DFT results

Compound	Space group	System	Theory	Remark	Result
beta-Si$_{3}$N$_{4}$	P6$_{3}$/m, No. 176	nearest-neighbor C$_{Si}$–P$_{Si}$ pair, charge -3, C1 symmetry, local vibrational mode: the 3rd highest of 5 found about its light atoms, in a phonon gap	r2SCAN	its lab check passed, but had no case like this; the defect has a further local mode, which wasn't calculated; further local modes may be missing	harmonic wavenumber 812 cm-1; harmonic wavenumber (¹³C in place of ¹²C at the defect's C) 806 cm-1
hydroxyl-terminated α-Al$_{2}$O$_{3}$(0001) (15.3 μ-OH/nm²)	-	band of the O-H stretch of weakly hydrogen-bonded OH bonded to two Al and Mo (one mode per cell) at the reacting site after the step O-H* + O-MoF5* → (O)2MoF4* + HF (earlier: MoF6 binds at O-H and loses F as HF), 1.4 nm² supercell	PBEsol	such values missed their lab check in r2SCAN+rVV10; the product may have lower forms	harmonic wavenumber 3612 cm-1
(2×1) phase of H-covered Si(001)	-	gain peak (mostly the Si-H stretch of SiH bonded to B and two Si) in the infrared difference spectrum (after less before, reacting groups only, field normal to the surface, 20 cm-1 line width) of the step BH3(g) + H* → BH2* + H2(g) (at a surface Si atom), 2.4 nm² supercell	r2SCAN+rVV10	the product may have lower forms	harmonic wavenumber 2113 cm-1
α-cristobalite SiO$_{2}$(101) surface with 4.9 single silanol groups per nm²	-	band of the antisymmetric deformation of CH3 bonded to O (6 modes per cell) at the reacting site after the step O-H* + Hf(OMe)4 → O-Hf(OMe)3* + MeOH, 1.6 nm² supercell	rev-vdW-DF2	such values missed their lab check in r2SCAN+rVV10; the product may have lower forms	harmonic wavenumber (intensity-weighted mean) 1441 cm-1
monoclinic HfO$_{2}$	P2$_{1}$/c, No. 14	nearest-neighbor Lu$_{Hf}$–Si$_{Hf}$ pair, charge -1, C1 symmetry, local vibrational mode: the 2nd highest of 2, mainly a stretch of O-Si	r2SCAN	its lab check passed, but had no case like this; may lie within the host's longitudinal optical band	harmonic wavenumber 862 cm-1; harmonic wavenumber (³⁰Si in place of ²⁸Si at the defect's Si) 856 cm-1; harmonic wavenumber (¹⁸O in place of ¹⁶O at an O 1.66 Å from the defect's Si) 839 cm-1
4H-SiC	P63mc	interstitial N next to interstitial O, 4H polytype, charge +1, Cs symmetry, local vibrational mode: the 3rd highest of 5 found about its light atoms, shared by the defect's N and O	r2SCAN	-	harmonic wavenumber 1019 cm-1; harmonic wavenumber (¹⁵N in place of ¹⁴N at the defect's N) 1012 cm-1; harmonic wavenumber (¹⁸O in place of ¹⁶O at the defect's O) 1002 cm-1
OH-terminated wurtzite ZnO(0001) (5.6 bridging OH nm⁻²)	-	band of the bend of OH bonded to three Zn (the lower in wavenumber of 2 such; one mode per cell), 1.1 nm² supercell	PBEsol	such values missed their lab check in r2SCAN+rVV10; the slab has an unscreened polarization field	harmonic wavenumber 383 cm-1